We ran r²SCAN on the lithium–fluorine complex (Li_Ga–F_i) in wurtzite gallium nitride (P63mc, No. 186) (N↑ − N↓ equivalent to 0 μB at q = -1 and 1 μB at q = -2) (remark: a lower electronic state was found; one vibration describes it poorly; such values missed their lab check) and found that its Huang–Rhys factor S for relaxation in charge state -1 from the geometry of charge state -2 is 48, its effective vibrational quantum ħΩ at charge -1 along the generalized coordinate Q between charge states -1 and -2 is 25 meV and its effective vibrational quantum ħΩ at charge -2 along the generalized coordinate Q between charge states -1 and -2 is 36 meV.
When Hf on Si's site next to Mg on Si's site in β-Si3N4 (P63/m) (net spin 0 μB at charge 0 and 1 μB at charge -1) is calculated with HSE06 (remark: one vibration describes it poorly; from an extrapolated curve; such values missed their lab check), the Huang–Rhys factor S for relaxation in charge state 0 from the geometry of charge state -1 is 18.
When the carbon–vacancy complex (C_Al–Va_O) in α-alumina (N↑ − N↓ equivalent to 1 μB at q = +2 and 0 μB at q = +1) is calculated with HSE06 (remark: one charge is never the lowest (negative U); a lower electronic state was found; one vibration describes it poorly; such values missed their lab check), the Huang–Rhys factor S for relaxation in charge state +2 from the geometry of charge state +1 is 24, the effective vibrational quantum ħΩ at charge +2 along the generalized coordinate Q between charge states +2 and +1 is 104 meV, the Huang–Rhys factor S for relaxation in charge state +1 from the geometry of charge state +2 is 53, the effective vibrational quantum ħΩ at charge +1 along the generalized coordinate Q between charge states +2 and +1 is 57 meV and the photoluminescence linewidth at 0 K for recombination of a conduction-band electron with the defect in charge state +2 is 0.57 eV.
When the aluminum–hydrogen complex (Al_Si–H_i) in alpha-quartz silica (N↑ − N↓ equivalent to 0 μB at q = 0 and 1 μB at q = -1) is calculated with HSE06 (remark: one charge is never the lowest (negative U); one vibration describes it poorly; from an extrapolated curve; such values missed their lab check), the Huang–Rhys factor S for relaxation in charge state -1 from the geometry of charge state 0 is 83.